DFT results

Ba3SrNb2O9 (P-3m1), -1.2% uniaxial strain along [11-20] by MS-PBEl -> calculated band gap 3.33 eV